Simulation summary

We ran DFT (r2SCAN) on CaY15O24 in C2 and found that its EFG V_zz (Ca) is -1.99 ×10²¹ V/m², its asymmetry parameter of the electric field gradient at Ca is 0.73, its magnitude of e²qQ/h at the Ca site is 1.96 MHz and its highest-frequency Ca NQR line is 0.397 MHz.